DFT results

tetragonal Ti4MoRu3 (space group P4/mmm, no. 123), neutral vacant Mo site (VMo), pure-element reservoirs, 32-atom supercell | HSE06 (remark: doubtful: it includes the strain energy of another functional's geometry) | defect formation enthalpy ΔHf: 1.9 eV
monoclinic BiP (space group P2/m, no. 10), neutral vacant Bi site (VBi), 32-atom simulation cell, Bi-rich chemical potentials | HSE06 (remark: doubtful: it includes the strain energy of another functional's geometry) | defect formation enthalpy ΔHf: 1.8 eV
tetragonal CaCu2Sb2O4Se2 (space group I4/mmm, no. 139), neutral Se self-interstitial (Se_i), pure-element reservoirs, 44-atom supercell | rVV10 (remark: doubtful: it relaxed to a cell whose proportions differ from the given one's by over 8%) | defect formation enthalpy ΔHf: 1.2 eV
monoclinic ZrPS (space group C2/m, no. 12), neutral N interstitial (N_i), pure-element reservoirs, 30-atom supercell | HSE06 (remark: doubtful: it includes the strain energy of another functional's geometry) | defect formation enthalpy ΔHf: 0.3 eV
trigonal Ta3Nb2Mo2P7 (space group P3m1, no. 156), neutral vacant P site (VP) (site 6 of 7), pure-element reservoirs, 42-atom supercell | r2SCAN | defect formation enthalpy ΔHf: 4.4 eV
TiFe2Ga (space group Fm-3m), neutral Ga-on-Ti antisite, 32-atom cell, from the pure elements | r2SCAN (remark: doubtful: the cell may not be fully relaxed) | defect formation enthalpy ΔHf: 0.4 eV
tetragonal Ru2CoNiAl4 (space group P4/mmm, no. 123), neutral vacant Co site (VCo), pure-element reservoirs, 32-atom supercell | LDA (remark: doubtful: it includes the strain energy of another functional's geometry) | defect formation enthalpy ΔHf: 2.2 eV
orthorhombic ordered Ba0.25Sr0.75S (space group Cmmm, no. 65), neutral Ba antisite on the Sr site (BaSr) (site 2 of 2), pure-element reservoirs, 48-atom supercell | PBEsol | defect formation enthalpy ΔHf: 0.1 eV
pyrite-type PdN2, neutral H interstitial (H_i), 48-atom simulation cell, Pd-rich chemical potentials | r2SCAN | defect formation enthalpy ΔHf: 1.0 eV
orthorhombic Sc5Co2Au (space group Fmmm, no. 69), neutral Au antisite on the Sc site (AuSc) (site 3 of 3), pure-element reservoirs, 32-atom supercell | r2SCAN | defect formation enthalpy ΔHf: -0.3 eV
rhombohedral Mg3Ag4Al (space group R-3m, no. 166), neutral Al antisite on the Ag site (AlAg) (next to 6 Ag, 1 Al and 7 Mg), pure-element reservoirs, 32-atom supercell | LDA (remark: doubtful: it includes the strain energy of another functional's geometry) | defect formation enthalpy ΔHf: 0.9 eV
monoclinic ordered In0.75Ga0.25P0.5Sb0.5 (space group Pm, no. 6), neutral vacant P site (VP) (next to 2 Ga and 2 In), pure-element reservoirs, 32-atom supercell | HSE06 (remark: doubtful: it includes the strain energy of another functional's geometry) | defect formation enthalpy ΔHf: 1.7 eV
FeCoAl2 (space group P4/mmm), neutral Co-on-Al antisite, under +2.25% of biaxial strain in the (001) plane, 32-atom cell, from the pure elements | PBEsol | defect formation enthalpy ΔHf: 1.5 eV
tetragonal Ag9In2Bi (space group P4/mmm, no. 123), neutral vacant In site (VIn), pure-element reservoirs, 24-atom supercell | r2SCAN+SOC (remark: doubtful: it includes the strain energy of another functional's geometry) | defect formation enthalpy ΔHf: 1.0 eV
half-Heusler NbIrGe, neutral Ge antisite on the Nb site (GeNb), pure-element reservoirs, 24-atom supercell | HSE06 (remark: doubtful: it includes the strain energy of another functional's geometry) | defect formation enthalpy ΔHf: 2.5 eV
tetragonal Sr2CaPd3Sb4 (space group P-4m2, no. 115), neutral vacant Sb site (VSb) (site 3 of 3), pure-element reservoirs, 30-atom supercell | SOGGA11 (remark: doubtful: it includes the strain energy of another functional's geometry) | defect formation enthalpy ΔHf: 1.5 eV